DFT results

transition-state theory on rev-vdW-DF2//r2SCAN+rVV10 run on hydroxylated monoclinic ZrO2(-111), with 4.5 bridging OH per nm², reaction O-H* + Ru(tmm)(CO)3 → O-Ru(CO)3(tmm·H)* (Ru(tmm)(CO)3 = tricarbonyl(trimethylenemethane)ruthenium) at a full inhibitor layer of aniline (bound by aniline + OH* → C6H6N* + H2O; 2.3 per nm²), 1.33 nm² cell, gas at 10 Pa (remark: not checked against measurements; from a constrained structure, not a true saddle; the true top may be higher; with estimated vibrations) finished: log10 k_fwd (k_fwd in s⁻¹, adsorbed reactant) at 250 °C = -4.5
transition-state theory on optB88-vdW//r2SCAN+rVV10 run on amorphous SiO2 with 4.1 OH per nm², carrying the product of O-H* + Ru(dmpd)2 → O-Ru(dmpd)* + Hdmpd, H2 adsorbed, 1.45 nm² cell (remark: not checked against measurements; one patch of a glass that a learned potential made; the precursor's own reaction is doubtful; the slab has a lower form) finished: E_a(molecular desorption, 250 °C) in the Arrhenius rate law = 0.39 eV, log10 of the molecular desorption rate constant in s⁻¹ at 150 °C = 10.8, log10 of the molecular desorption rate constant in s⁻¹ at 250 °C = 11.7, log10 of the molecular desorption rate constant in s⁻¹ at 350 °C = 12.3, log10 of the molecular desorption rate constant in s⁻¹ at 450 °C = 12.8
ωB97M-V/SMD//B3LYP-D4 run on second transition state in the aqueous cleavage of the Ge-O bond of GeF3-OGe(OH)3 (a cluster model of GeO2) by H2O2 (keeping its O-O bond), 3 further explicit waters, etchant at 1 mol/L, associative path; at this point: H transfer finished: Ge-O Wiberg bond order (bond to the leaving group) = 0.76, net atomic charge of the germanium centre from intrinsic atomic orbitals = 1.89 e, IAO charge on the leaving O = -0.93 e
r2SCAN+rVV10 run on Pt(001)/P4mm-PbTiO3(001)/Pt(001) junction in short circuit, 17 cation planes thick, ending in PbO, fcc Pt strained to fit the film, abrupt single-domain model, with Ca in place of all the outermost cations at its top interface (remark: not checked against measurements; carriers spilled into the film in r2SCAN+rVV10, so barriers and fields reflect a pinned band edge, not the interface) finished: difference in electron barrier height averaged over both contacts (upward minus downward polarisation) = -0.96 eV, top electrode (TE) bias at which neither polarisation direction is energetically favoured (first-order approximation) = -0.62 V
rev-vdW-DF2 run on CH3C(CH)O* → CH3C(C)O* + H* on Cu(111) finished: C-H separation at the saddle point for the dissociating bond = 1.86 angstrom, ν_imag of the transition state (magnitude, slab frozen) = 826 cm^-1, transition-state net Bader charge of the adsorbate = -0.84 e, ΔZPE‡ (forward) = -0.17 eV
hybrid DFT (HSE06) run on interstitial hydrogen in amorphous indium gallium zinc oxide (In:Ga:Zn = 1:1:4), 156-atom sample no. 5 (remark: a learned potential made the glass; the activation energy is too high, to judge by measurements) finished: long-range migration barrier from the lowest-energy site, charge state +1 = 1.46 eV
r2SCAN+rVV10 run on beta-Si3N4 (0001) with 6.0 OH and 6.0 NH groups per nm², reaction O-H* + HfCpCl3 → O-HfCl3* + CpH (HfCpCl3 = trichloro(cyclopentadienyl)hafnium), 1.50 nm² cell (remark: not checked against measurements; the slab has a lower form) finished: reaction energy before product desorption, relative to the separated reactants = -0.48 eV, ΔE_rxn (separated reactants → separated products) = 0.12 eV, product desorption energy = 0.61 eV
transition-state theory on r2SCAN+rVV10 run on a-Si2N2O with mixed termination (1.7 NH2 + 3.4 OH + 3.4 NH per nm²), reaction Ru(tmm)(CO)3 → Ru(tmm)(CO)2* + CO (Ru(tmm)(CO)3 = tricarbonyl(trimethylenemethane)ruthenium) at a full inhibitor layer of (dimethylamino)trimethylsilane (bound by SiMe3(NMe2) + H* → SiC3H9* + C2H7N; 2.5 per nm²), 1.18 nm² cell, gas at 10 Pa (remark: not checked against measurements; a spectator ligand has slipped on or left its metal; its edge-sharing tetrahedra may be unusually reactive; one patch of a glass that a learned potential made; the slab has a lower form; with estimated vibrations) finished: −k_B d ln k_des/d(1/T) of the gaseous product at 250 °C = 0.10 eV, log₁₀ of the Arrhenius prefactor for desorption of the gaseous reaction product, in s⁻¹, at 250 °C = 13.4, log10 of the first-order rate constant for desorption of the gaseous product in s⁻¹ at 250 °C = 12.4